Formula & Space group & System & Functional & Effective mass of electrons [m_0] \\
\hline
defect chalcopyrite HgGa2Se4 & I-4 & -1% biaxial strain in the (110) plane & PBE+D3(BJ) & 0.11 \\
YSc2InN4 & Pmm2 & -2% biaxial strain in the (001) plane & GGA-PBEsol & 0.24 \\
SnGeSi2O8 & Pmmm & +0.5% strain applied along the [010] axis & revPBE+D3(BJ) & 0.28 \\
YAl4N5 & I4/m & - & r²SCAN & 0.40 \\